| crystal | space group | functional | result |
|---|---|---|---|
| orthorhombic CuZnPt2Ba4Sb4 | Imm2 | r²SCAN | average distance from Zn to its 3 nearest neighbors 2.700 Å |
| Ba4Zn3Bi3 | Cm | PBEsol | average distance from Zn to its 3 nearest neighbors 2.771 Å; average distance from Bi to its 3 nearest neighbors 3.188 Å |